Within r²SCAN+rVV10 on r²SCAN geometries, cleavage through a sheet of Cu on Ir sites in the (111) plane of Ir (Fm-3m) (3.91 Cu per nm² or 1 per 4 primitive cells of the plane, neutral cell, cut between atomic planes 2.22 Å apart) (remark: not checked against measurements) is found to have a change in rigid work of separation per Cu atom relative to the pure crystal of -0.22 eV, a peak cohesive stress in unrelaxed cleavage, approximated by the stress at r2SCAN's peak-stress opening of 42.5 GPa and a relative change in cohesive strength vs. the pure crystal (estimated at the r2SCAN peak-stress separation) of -5.7 %.